When rhombohedral Bi1 Ga1 O4 Sc1 in R$\bar{3}$m is calculated with r²SCAN, for the best-conducting or the mean polarisation, the photon energy at which transitions between bands give an ε2 of 1 for the best-conducting or the mean polarisation is 1.99 eV and the energy of the lowest plasmon for the best-conducting or the mean polarisation is 1.70 eV.

We ran r²SCAN+rVV10 on cubic Ge1 Rh1 V1 in F$\bar{4}$3m and found that its net moment is 0.00 μB/atom.